Computed values

Formula	Space group	Method	Volume [Å³ per atom]
Bi3As5Te6	Pm	PBEsol	28